First-principles data

cubic TiIrZnGa (space group F-43m, #216), (110) facet, d_slab = 6.5 Å by MS-PBEl -> computed band gap 0.0 eV
tetragonal Mg12RhIn3 (space group P4/mmm, #123), substitutional gallium on the indium site (Ga_In) (site 2 of 2), 1 in every 6 substituted by MACE-MPA-0 (machine-learned potential) -> substitution energy 0.0 eV
Y6GaAs2, (10-10) surface slab, approximately 14 Å thick, indexed in the unit cell of the ordered structure by DFT-PBEsol -> lattice constant a 4.144 Å, lattice constant b 7.826 Å, mean distance to the nearest neighbour 2.907 Å, height between the outermost atoms 11.83 Å
Ni12Sn3Sb (space group P4/mmm), Mn substituting for Ni (site 2 of 5), 8.33% Mn by LAK -> density of states within about 0.4 eV of the Fermi level 0.589 states/eV per atom, spin polarisation near the Fermi level -25.63 %, net spin moment of the cell 8.032 μB, largest spin moment on one atom 3.638 μB
pyrite-type ZnO2, substitutional indium on the zinc site (In_Zn), 1 in every 16 substituted by mTASK -> computed gap between filled and empty levels 1.796 eV
orthorhombic LaFeSi2 (space group Cmcm, #63), (001) facet, d_slab = 6.0 Å by DFT-HSE06 -> density of states within about 0.2 eV of the Fermi level 0.232 states/eV per atom, spin polarisation near the Fermi level 29.86 %, largest spin moment on one atom 2.789 μB
monoclinic LiZnCl3 (space group C2/m, #12), neutral interstitial xenon (Xe_i), 30-atom host supercell by HSE06+D3(BJ) -> computed widest gap near the Fermi level 5.307 eV, computed gap between filled and empty levels 5.307 eV
Rb2YScS4, (11-20) surface slab, with a thickness of about 8 Å by DFT (LDA) -> computed band gap 2.1 eV
TiPt3Te8 (space group P-3m1) by optB86b-vdW -> density of states within about 0.4 eV of the Fermi level 0.512 states/eV per atom
tetragonal Pt6AgIn (space group P4/mmm, #123) by DFT-r2SCAN -> lattice constant a 3.999 Å, lattice constant c 7.956 Å
rhombohedral Ru2IrNiAl4 (space group R-3m, #166), neutral iridium vacancy defect (Vac_Ir), 32-site supercell, all Δμ = 0 relative to the elemental phases by PET-OMat-S (machine-learned potential) -> formation energy 2.7 eV
monoclinic PtPdIn (space group C2/m, #12), (010) facet, d_slab = 4.1 Å by DFT-r2SCAN -> surface energy 1.4 J/m²
monoclinic Sc2Mo2C3 (space group C2/m, #12), (001) facet, d_slab = 5.2 Å by DFT-PBEsol -> surface energy 2.3 J/m²
rhombohedral Pt3Sn4 (space group R-3m, #166), neutral platinum vacancy defect (Vac_Pt) (next to 1 Pt and 7 Sn), 28-atom host supercell by DFT-r2SCAN -> density of states within about 0.4 eV of the Fermi level 0.348 states/eV per atom
Na3CrCl6 (space group P-31c), Br substituting for Cl, 1 in 24 by r²SCAN+rVV10 (remark: doubtful: it includes the strain energy of another functional's geometry) -> substitution energy 0.4 eV
hexagonal TiTe2 (space group P6_3mc, #186) by DFT (LDA) -> density of states within about 0.2 eV of the Fermi level 0.530 states/eV per atom
rhombohedral PdNi3 (space group R-3m, #166), (11-20) facet, d_slab = 5.1 Å by DFT-r2SCAN -> work function 4.4 eV
monoclinic ordered Ta0.75Nb0.25PtSi (space group Pm, #6) by DFT-PBEsol -> density of states within about 0.4 eV of the Fermi level 0.534 states/eV per atom, energy of mixing from NbPtSi and TaPtSi in the Pnma structure -1.424 meV/atom
Pt2Si (space group I4/mmm), Sb substituting for Pt, 12.5% Sb by OFR2 -> density of states within about 0.4 eV of the Fermi level 0.404 states/eV per atom
triclinic Al13Ge2P10Sb5 (space group P1, #1), closely spaced dopants by SevenNet-l3i5 (machine-learned potential) -> interaction energy of the pair (negative for attraction) 0.287 eV
La9Ru4In5 (space group I4/mmm) by r²SCAN+SOC -> density of states within about 0.4 eV of the Fermi level 0.691 states/eV per atom
In3Se4 (space group P-43m), Al substituting for In, 16.7% Al by DFT-PBEsol -> density of states within about 0.4 eV of the Fermi level 0.285 states/eV per atom
triclinic Ba2GaAsO (space group P-1, #2), neutral arsenic vacancy defect (Vac_As), 30-atom host supercell by DFT-r2SCAN -> net spin moment of the cell 1 μB, largest spin moment on one atom 0.029 μB
rhombohedral RbTlS2O8 (space group R32, #155), substitutional vanadium on the sulfur site, 1 in every 8 substituted by DFT-PBEsol -> net spin moment of the cell 0.997 μB, largest spin moment on one atom 0.175 μB